DFT results

* cubic GaSb, Ar_i: r2SCAN+rVV10 argon Bader net charge at a total defect charge of 0 -0.18 e